formula  symmetry  system  theory  remark  result
CoFe5  Amm2, No. 38  +0.8% uniaxial strain along [100]  GGA-PBEsol  doubtful  longest Co–X distance (X = first-shell neighbor) 2.452 Å; ⟨ε_⊥⟩ -0.118 %
CoNi3Si8  Cmmm  +1.5% biaxial strain in the (010) plane  r²SCAN  -  longest Co–X distance (X = first-shell neighbor) 2.311 Å; strain along the (010) plane normal -1.693 %
MnFePtCo  Imm2  -  GGA-PBEsol  -  longest Co–X distance (X = first-shell neighbor) 2.605 Å
CoCu11  C2/m, No. 12  +1.5% biaxial strain in the (010) plane  r²SCAN  -  longest Co–X distance (X = first-shell neighbor) 2.574 Å; strain along the (010) plane normal -1.122 %
Co5Cu  P2/m, No. 10  -1.5% biaxial strain in the (010) plane  GGA-PBEsol  -  longest Co–X distance (X = first-shell neighbor) 2.481 Å; strain along the (010) plane normal 1.149 %
CoPt2Ni8  C2/m  +1% biaxial strain in the (010) plane  GGA-PBEsol  -  longest Co–X distance (X = first-shell neighbor) 2.501 Å; strain along the (010) plane normal -1.246 %
MnFe3Co3Pt  Pmm2, No. 25  +0.8% biaxial strain in the (010) plane  r²SCAN  -  longest Co–X distance (X = first-shell neighbor) 3.050 Å; strain along the (010) plane normal -0.526 %
Co2NiCu3Sn2  Pm, No. 6  +0.5% uniaxial strain along [001]  GGA-PBEsol  -  longest Co–X distance (X = first-shell neighbor) 2.827 Å; ⟨ε_⊥⟩ -0.167 %
Mn3FeCo2Ni6  Pmm2  -2% biaxial strain in the (001) plane  GGA-PBEsol  -  longest Co–X distance (X = first-shell neighbor) 2.501 Å; strain along the (001) plane normal 1.182 %
Co3PdTe8  C2/m, No. 12  -1.6% uniaxial strain along [010]  r²SCAN  -  longest Co–X distance (X = first-shell neighbor) 2.573 Å; ⟨ε_⊥⟩ 0.604 %
MoRu4Co3  Cmm2, No. 35  at 4.5 GPa  r²SCAN  -  longest Co–X distance (X = first-shell neighbor) 2.700 Å; volumetric strain -1.602 %
CoNiSi4  Pmmn, No. 59  -1.5% biaxial strain in the (100) plane  r²SCAN  -  longest Co–X distance (X = first-shell neighbor) 2.302 Å; strain along the (100) plane normal 1.181 %
Nb2Co7  C2/m, No. 12  +0.8% biaxial strain in the (100) plane  GGA-PBEsol  -  longest Co–X distance (X = first-shell neighbor) 2.756 Å; strain along the (100) plane normal -1.130 %
Mn3Fe2Co2  Fmmm, No. 69  +1.6% uniaxial strain along [001]  r²SCAN  -  longest Co–X distance (X = first-shell neighbor) 2.952 Å; ⟨ε_⊥⟩ -0.385 %
IrCo5Ag2  Amm2  +1% uniaxial strain along [001]  GGA-PBEsol  -  longest Co–X distance (X = first-shell neighbor) 2.708 Å; ⟨ε_⊥⟩ -0.382 %
CuCoP2O7  C2, No. 5  at 16 GPa  GGA-PBEsol  -  longest Co–X distance (X = first-shell neighbor) 1.973 Å; volumetric strain -9.207 %
ZrCoSi  Pnma, No. 62  -  r²SCAN  -  longest Co–X distance (X = first-shell neighbor) 2.495 Å
NbIrCo2  Amm2, No. 38  -2% uniaxial strain along [010]  r²SCAN  -  longest Co–X distance (X = first-shell neighbor) 2.772 Å; ⟨ε_⊥⟩ 0.531 %
Co3Ag4Cu  P2/m, No. 10  +0.5% biaxial strain in the (001) plane  GGA-PBEsol  -  longest Co–X distance (X = first-shell neighbor) 2.820 Å; strain along the (001) plane normal -0.396 %
Co2Pt  Cmcm, No. 63  -3.6% uniaxial strain along [100]  GGA-PBEsol  -  longest Co–X distance (X = first-shell neighbor) 2.659 Å; ⟨ε_⊥⟩ 1.318 %
Ti3MoCo2Si3  Amm2, No. 38  -2% biaxial strain in the (001) plane  r²SCAN  -  longest Co–X distance (X = first-shell neighbor) 2.414 Å; strain along the (001) plane normal 1.470 %
CaCoF5  C2/m  -3% biaxial strain in the (001) plane, other dimensions held  r²SCAN  -  longest Co–X distance (X = first-shell neighbor) 1.908 Å
Ta3Co5  Cmmm, No. 65  -3.6% uniaxial strain along [010]  r²SCAN  -  longest Co–X distance (X = first-shell neighbor) 2.729 Å; ⟨ε_⊥⟩ 1.298 %
Co3NiIn12  Amm2, No. 38  at 6 GPa  r²SCAN  -  longest Co–X distance (X = first-shell neighbor) 2.834 Å; volumetric strain -6.359 %